Simulation summary

We ran DFT (LDA) on a free-standing 2D crystal of HfSeTe (two layers, turned 180°, Te over Te) and found that its DOS within ~0.2 eV of E_F is 0.242 states/eV per atom.

We ran MS2 on a free-standing 2D crystal of HfSTe (two layers, parallel, Te over S) and found that its DOS within ~0.2 eV of E_F is 0.199 states/eV per atom.

When a free-standing 2D crystal of B2CTe (two layers, parallel, B over B) is calculated with DFT (LDA), the DOS within ~0.2 eV of E_F is 0.325 states/eV per atom.

We ran PBE+D3(BJ) on a free-standing 2D crystal of NbS2 (niobium(IV) sulfide) (two layers, turned 180°, S over S) and found that its DOS within ~0.2 eV of E_F is 0.848 states/eV per atom and its interlayer binding energy of the bilayer is 0.375 J/m^2.

We ran rev-vdW-DF2 on a free-standing 2D crystal of TaS2 (tantalum disulphide) (two layers, turned 180°, S over a hollow) and found that its DOS within ~0.2 eV of E_F is 0.753 states/eV per atom and its interlayer binding energy of the bilayer is 0.424 J/m^2.

When a free-standing 2D crystal of Ti2Te2P (two layers, turned 180°, Te over P) is calculated with r2SCAN+D3(BJ), the DOS within ~0.2 eV of E_F is 0.397 states/eV per atom and the interlayer binding energy of the bilayer is 0.448 J/m^2.

We ran DFT (LDA) on a sheet of VSSe (remark: doubtful) and found that its DOS within ~0.2 eV of E_F is 0.887 states/eV per atom.

When a free-standing 2D crystal of TiSe2 (titanium(IV) selenide) (two layers, parallel, Se over Se) is calculated with DFT (LDA), the DOS within ~0.2 eV of E_F is 0.310 states/eV per atom.

When a sheet of Pt3Se4Te2 (two layers, turned 180°, Se over Te) is calculated with DFT (r2SCAN) (remark: doubtful), the DOS within ~0.2 eV of E_F is 0.236 states/eV per atom.

When a free-standing 2D crystal of VS2 (vanadium(IV) sulfide) (two layers, parallel, S over a hollow) is calculated with PBE+D3(BJ), the DOS within ~0.2 eV of E_F is 0.396 states/eV per atom, the near-E_F spin polarization is -27.37 %, the maximum site-projected spin moment is 0.817 μB and the interlayer binding energy of the bilayer is 0.560 J/m^2.